According to PBEsol on HSE06 geometries, a nitrogen–lithium defect pair (N_O–Li_i) in m-hafnium(IV) oxide (q = +1, S = 1/2, 3-fold coordinated O site with a mean Hf–O distance of 2.08 Å, approximate C1 symmetry) (remark: this charge is never the stable one) has a sum of Hf atomic spin populations of 0.01 electrons, a sum of Li atomic spin populations of 0.00 electrons, a sum of N atomic spin populations of 0.76 electrons and a sum of O atomic spin populations of 0.23 electrons.